Simulation summary

When CoTi2V (Fm-3m, No. 225) is calculated with r2SCAN meta-GGA, the μ_0M_s is 0.37 T and the spin polarisation P(EF) is -76 %.
We ran r2SCAN meta-GGA on FeNi4Y (Cmmm, No. 65) and found that its μ_0M_s is 0.62 T and its spin polarisation P(EF) is -40 %. In the lab, FeNi4Y (P6/mmm) shows a saturation moment per atom of 0.597 μB.
We ran r2SCAN meta-GGA on iridium tetrafluoride (P2_12_12_1, No. 19) and found that its μ_0M_s is 0.19 T.
When Tl2Sc2USe6 (C2/m) is calculated with r²SCAN+rVV10, the μ_0M_s is 0.074 T.
When Br8CsPuZn2 (R-3, No. 148) is calculated with r²SCAN+rVV10, the μ_0M_s is 0.15 T.
We ran r2SCAN meta-GGA on EuF6Fr2K (Fm-3m, No. 225) and found that its μ_0M_s is 0.32 T.
We ran r²SCAN+rVV10 on Rb3CrPu2Se6 (C2/m) and found that its μ_0M_s is 0.43 T.
When Ni8Pt (I4/mmm, No. 139) is calculated with r2SCAN meta-GGA, the μ_0M_s is 0.76 T and the spin polarisation P(EF) is -76 %.
We ran r2SCAN meta-GGA on Fe5Ti4Zn (P4/mmm, No. 123) and found that its μ_0M_s is 0.45 T and its spin polarisation P(EF) is -4 %.
When C4KNi3O12 (R32, No. 155) is calculated with r²SCAN+U, the μ_0M_s is 0.28 T and the spin polarisation P(EF) is 100 %.
We ran r2SCAN meta-GGA on Cu2In3NiScZr2 (Amm2, No. 38) and found that its μ_0M_s is 0.029 T and its spin polarisation P(EF) is -22 %.
When C2RhSr2 (P-3m1, No. 164) is calculated with r2SCAN meta-GGA, the μ_0M_s is 0.017 T and the spin polarisation P(EF) is 18 %.